| Crystal | Symmetry | Case | Method | Vacuum work function [eV] | observed |
|---|---|---|---|---|---|
| Nb$_3$GaC (130) | Cmcm | - | r2SCAN | 4.4 | - |
| Th$_2$NiRu (100) | P2$_1$/m | spin polarisation off | r2SCAN | 2.8 | - |
| Sr3Ag2Sn3 | Cmcm | (010) surface | r2SCAN+rVV10 | 2.9 | - |
| LaIrCu (011) | Imma | - | r2SCAN | 2.9 | - |
| CaGa$_2$P$_2$ (10$\bar{1}$0) | P6$_3$/mmc | - | r2SCAN | 3.5 | - |
| Pt$_2$Ge$_3$ (301) | Pnma | - | r2SCAN | 4.7 | - |
| Zr$_6$Mn$_7$ (20$\bar{3}$) | C2/m | - | r2SCAN | 3.6 | - |
| Sc$_6$Se$_2$S (10$\bar{4}$) | P2$_1$/c | - | r2SCAN | 3.3 | - |
| Ni$_2$MnTe$_3$ (10$\bar{1}$) | P2$_1$/m | - | r2SCAN+rVV10 | 4.8 | - |
| NbSi (121) | Immm | - | r2SCAN | 4.2 | - |
| Co$_2$FeAl (210) | Fm$\bar{3}$m | - | RPBE | 4.2 | - |
| Mg$_2$HfIn$_3$ (103) | P4/mmm | - | r2SCAN | 4.0 | - |
| Mg$_4$Ag$_2$Ga$_5$ (102) | P2/m | - | r2SCAN | 4.1 | - |
| La$_3$Pd$_3$Al (010) | Cmcm | - | r2SCAN | 2.2 | - |
| Sc$_5$MgAu$_6$ (123) | Immm | - | r2SCAN+rVV10 | 3.8 | - |
| A15 elemental chromium (100) | - | spin polarisation off | r2SCAN | 4.6 | Cr (Im-3m): work function 4.46 eV (single crystal, (100) face) |
| Fe$_6$AlGe (01$\bar{1}$5) | R$\bar{3}$m | - | r2SCAN | 4.4 | - |
| Zr3Se | P42/n | (110) surface | r2SCAN | 3.0 | - |
| Th$_2$Mg$_3$Cd (10$\bar{1}$0) | P6$_3$/mmc | - | r2SCAN+rVV10 | 3.4 | - |
| YZrRu2 | P4/mmm | (112) surface | PBEsol | 3.6 | - |
| Mn$_2$CoB$_2$ (041) | Cmmm | - | r2SCAN | 4.5 | - |
| CaAs2P | P-1 | (1-10) surface | r2SCAN+rVV10 | 4.8 | - |
| Co4Ga13 | C2/m | (110) surface, no spin | r2SCAN | 4.4 | - |
| SrAuSn$_3$ (100) | I4mm | - | r2SCAN | 3.8 | - |